Calculated properties

Formula & Symmetry & Functional & Result \\
\hline
VTe2 & R3m & r²SCAN+rVV10 & electron occupation of the 3d subshell per vanadium atom 3.9; V 3d-band center vs. E$_{F}$ (occupied states) -1.80 eV; electron occupation of the 5s subshell per tellurium atom 1.9; Te 5s-band center vs. E$_{F}$ (occupied states) -11.23 eV; electron occupation of the 5p subshell per tellurium atom 4.3; Te 5p-band center vs. E$_{F}$ (occupied states) -2.88 eV \\
FrLaZnSe3 & Cmcm & r²SCAN+rVV10 & electron occupation of the 5d subshell per lanthanum atom 1.8; electron occupation of the 4f subshell per lanthanum atom 0.2; occupied La 4f band centre relative to the VBM -0.71 eV; electron occupation of the 3d subshell per zinc atom 10; occupied Zn 3d band centre relative to the VBM -6.13 eV; electron occupation of the 4p subshell per selenium atom 4.9 \\